Computed values

YV4Cu3O12 (space group Im-3) was studied in LDA, where its net magnetic moment equals 0.00 μB per atom. Within GGA-PBEsol, Na2GaI3 (space group C2/c) is found to have a hole mass (harmonic mean over directions) of 0.576 m_e and an energy relative to the Immm order of -0.294 meV/atom. Lu6Ga2N (space group Fm-3m) was studied in r²SCAN, where its formation energy equals -0.69 eV per atom. HfNiAgAl (space group F-43m, No. 216) was studied in HSE06, where its density of states within about 0.2 eV of the Fermi level equals 0.331 states/eV per atom, its mean Fermi velocity equals 4.785 10⁵ m/s, its shear modulus (Hill average) equals 33.02 GPa, its Young's modulus (Hill average) equals 91.21 GPa, its elastic constant C11 equals 139.6 GPa and its elastic constant C12 equals 122.1 GPa. Ba$_2$LaCr$_3$O$_8$ (space group P4/mmm, No. 123) was studied in r²SCAN, where its largest spin moment on one atom equals 2.720 μB. Cs$_2$RhI$_5$ (space group P4/mmm, No. 123) was studied in SevenNet-0 (machine-learned potential), where its bulk modulus equals 6 GPa. Within MACE-MPA-0 (machine-learned potential), AgHgInTe$_3$ (space group Cm, No. 8) (remark: without LO-TO splitting) is found to have a highest zone-center phonon frequency of 159 cm⁻¹. rocksalt SnAs was studied in GGA-PBEsol, where its density equals 6.888 g/cm³, its mean distance to the nearest neighbour equals 2.858 Å, its lattice constant a equals 5.716 Å and its mean distance from the Sn site to its 6 nearest neighbours equals 2.858 Å. Experiment gives SnAs (Fm-3m) a = 5.7 Å (rock salt). Rh2CuAl4 (space group I4/mmm) was studied in PET-OMat-S (machine-learned potential), where its formation energy equals -0.41 eV per atom. GaAl$_2$Sb$_3$ (space group P6$_3$mc, No. 186) was studied in MS-B86bl, where its volume equals 29.8 Å³ per atom. Within HSE06, GaSiO$_3$ (space group P-31m, No. 162) (+1.5% shear strain between [1-100] and [0001]) is found to have a mean electron effective mass of 0.40 electron masses. Within r²SCAN, Ti$_3$MoAl$_2$ (space group Cmmm, No. 65) is found to have a longest distance from Mo to its first shell of neighbours of 2.711 Å.